First-principles data

Compound	Space group	Functional	Theoretical smallest direct gap [eV]
Pb$_2$Cd$_2$S$_3$Se	R-3m, No. 166	DSH+SOC	1.069